Sr₂LaTe₃(10-10) surface (P-3m1, no. 164), 11.9 Å thick layer; vdW-DF; calculated band gap 0.00 eV